Hf0.5Zr0.5O2:(Al,P) in the polar Pca2₁ phase, on 3.12% and 3.12% of cation sites respectively, zero stress, one Hf15Zr15AlPO64 SQS supercell, coherent switching, oxygen moving across the cation planes, Pbcm pathway | r2SCAN+rVV10 | average anion displacement during polarization switching, measured against the cations: 0.796 Å | effective charge per anion over the polarization reversal path: -2.01 e
o-HfO2 (Pca2_1) anion-doped with S on 6.25% of the anion sublattice, polar–spacer layer exchange pathway, uniform ferroelectric switching in a Hf32O60S4 supercell at zero stress | r2SCAN+rVV10 | average anion displacement during polarization switching, measured against the cations: 0.585 Å | effective charge per anion over the polarization reversal path: -1.94 e
Hf0.5Zr0.5O2:(Y,W) in the polar Pca2₁ phase, on 6.25% and 3.12% of cation sites respectively, stress-free, one SQS (Zr15Hf14Y2WO64), homogeneous switching, polar layers become spacers and spacers become polar | r2SCAN+rVV10 | average anion displacement during polarization switching, measured against the cations: 0.569 Å | effective charge per anion over the polarization reversal path: -1.96 e
ZrO2:(Mg,Mo) in the polar Pca2₁ phase, on 6.25% and 6.25% of cation sites respectively, stress-free, one SQS (Zr28Mg2Mo2O64), homogeneous switching, polar layers become spacers and spacers become polar | r2SCAN+rVV10 | average anion displacement during polarization switching, measured against the cations: 0.548 Å | effective charge per anion over the polarization reversal path: -2.00 e
(Be, Si)-codoped w-AlN with Be on 16.7% and Si on 16.7% of cation sites, fully relaxed, one Al32Be8Si8N48 SQS, uniform switching through the layered hexagonal (P6_3/mmc) structure | r2SCAN+rVV10 | average anion displacement during polarization switching, measured against the cations: 1.165 Å | effective charge per anion over the polarization reversal path: -2.97 e
(Na, Ga)-codoped w-ZnO with Na on 16.7% and Ga on 16.7% of cation sites, fully relaxed, one Zn32Na8Ga8O48 SQS, uniform switching through the layered hexagonal (P6_3/mmc) structure | r2SCAN+rVV10 | average anion displacement during polarization switching, measured against the cations: 1.227 Å | effective charge per anion over the polarization reversal path: -2.03 e
Al/H co-substituted polar orthorhombic ZrO2, Al at 6.25% of the cation sublattice and H at 3.12% of the anion sublattice, stress-free, one SQS (Zr30Al2O62H2), homogeneous switching, polar layers become spacers and spacers become polar | r2SCAN+rVV10 | average anion displacement during polarization switching, measured against the cations: 0.491 Å | effective charge per anion over the polarization reversal path: -1.95 e
polar orthorhombic (Pca21) Hf0.5Zr0.5O2 with Zn on 3.12% of the cation sites and compensating vacancies on 1.56% of the O sites, ε = -2% (biaxial), (001) film, Zr16Hf15ZnO63 SQS supercell, uniform P reversal along the tetragonal-mediated path | r2SCAN+rVV10 | average anion displacement during polarization switching, measured against the cations: 0.567 Å | effective charge per anion over the polarization reversal path: -2.03 e
polar orthorhombic (Pca21) HfO2 with N on 1.56% of the anion sites and H on 1.56% of the anion sites, stress-free, Hf32O62NH cell, uniform polarization reversal through the tetragonal structure | r2SCAN+rVV10 | average anion displacement during polarization switching, measured against the cations: 0.567 Å | effective charge per anion over the polarization reversal path: -1.92 e
Hf-substituted wurtzite AlN (cation-site fraction 6.25%) with compensating cation vacancies (cation-site fraction 2.08%), uniform switching path through layered-hexagonal, (0001) film, ε_biax = -1%, one quasirandom Al44Hf3N48 cell | r2SCAN+rVV10 | average anion displacement during polarization switching, measured against the cations: 1.189 Å | effective charge per anion over the polarization reversal path: -2.94 e
ZrO2:(Y,W) in the polar Pca2₁ phase, on 6.25% and 3.12% of cation sites respectively, stress-free, one SQS (Zr29Y2WO64), homogeneous switching, polar layers become spacers and spacers become polar | r2SCAN+rVV10 | average anion displacement during polarization switching, measured against the cations: 0.570 Å | effective charge per anion over the polarization reversal path: -1.97 e
ZrO2:(La,Mo) in the polar Pca2₁ phase, on 12.5% and 6.25% of cation sites respectively, σ = 0, Zr26La4Mo2O64 SQS (one configuration), homogeneous P reversal through P4_2/nmc | r2SCAN+rVV10 (remark: the tetragonal structure is distorted) | average anion displacement during polarization switching, measured against the cations: 0.442 Å | effective charge per anion over the polarization reversal path: -1.96 e